Co₂Lu (I4₁/amd) by PBE with spin-orbit coupling, self-consistent => MCA constant K calculated self-consistently with PBE 0.69 MJ/m³, E_MCA per magnetic atom (self-consistent GGA-PBE) 0.095 meV